With HSE06 hybrid DFT, we obtain for the Zr_In–Oᵢ complex in bixbyite indium oxide (space group #206) (charge 0, spin 1/2, on the In site with 6 O at a mean 2.19 Å, about C1 symmetry, nucleus: In with 6 O at 2.10 to 2.23 Å, 2.1 Å from the atom with the most spin) (remark: this charge is never the stable one; the isotropic part lacks core polarization) a principal ¹¹⁵In hyperfine coupling constant of smallest magnitude of -65.3 MHz, a principal ¹¹⁵In hyperfine coupling constant of intermediate magnitude of -65.9 MHz and a largest-magnitude principal value of the ¹¹⁵In hyperfine tensor of -71.0 MHz.
Calculations on In_P in indium phosphide (InP) (charge +3, spin 1/2, about Cs symmetry, nucleus: In with 4 P at 2.54 to 2.61 Å, 5.8 Å from the atom with the most spin, mean of 2 alike) with HSE06 hybrid DFT (remark: this charge is never the stable one; the isotropic part lacks core polarization) yield a principal ¹¹⁵In hyperfine coupling constant of smallest magnitude of 45.5 MHz, a principal ¹¹⁵In hyperfine coupling constant of intermediate magnitude of 46.7 MHz and a largest-magnitude principal value of the ¹¹⁵In hyperfine tensor of 74.2 MHz.